Calculated properties

Compound; Symmetry; System; Functional; Result
Co3RhAl4; Im-3m, cubic; -2.25% biaxial strain in (110), no Poisson relaxation; PBE; "mean nearest-neighbour distance 2.452 angstrom; shortest Al–X distance (X in the first shell) 2.452 angstrom; longest Al bond length in the first coordination shell 2.490 angstrom"
Mg2ZnO3; P-6m2, hexagonal; -; PBE; "lowest optical phonon frequency at Γ (imaginary shown as negative) 101.6 cm⁻¹; mean electronic dielectric constant ε_∞ 3.545; directionally averaged long-wavelength refractive index 1.883"
TaCrN2; P3m1, trigonal; cell parameters taken from TaNbN2; PBE; theoretical bandgap energy 0.00 eV
NbPtSi; F-43m, cubic; at a pressure of 16 GPa; PBE; theoretical bandgap energy 0.00 eV